DFT results

Q: What does HSE06 hybrid DFT give for Hf on Al's site next to Hf on Al's site in wurtzite AlN (P63mc) (charge -1, spin 1/2, about Cs symmetry, nucleus: Al with 4 N at 1.86 to 1.90 Å, 3.14 Å from the atom with the most spin, mean of 2 alike) (remark: the isotropic part lacks core polarization)?
A: The aluminum-27 A-tensor principal value closest to zero is 10.5 MHz, the aluminum-27 A-tensor principal value ranked second by magnitude is 10.6 MHz and the ²⁷Al principal hyperfine constant Aii (largest in magnitude) is 11.1 MHz.

Task: estimate the HSE06 hybrid DFT result for C on Al's site next to Mg on Al's site in alpha-Al2O3 (R-3c) (charge +3, spin 3/2, about C1 symmetry, nucleus: Al with 6 O at 1.83 to 2.02 Å, 2.02 Å from the atom with the most spin) (remark: the ground state is unsure; the isotropic part lacks core polarization).
Answer: aluminum-27 A-tensor principal value closest to zero -11.0 MHz, aluminum-27 A-tensor principal value ranked second by magnitude -11.0 MHz and ²⁷Al principal hyperfine constant Aii (largest in magnitude) -11.5 MHz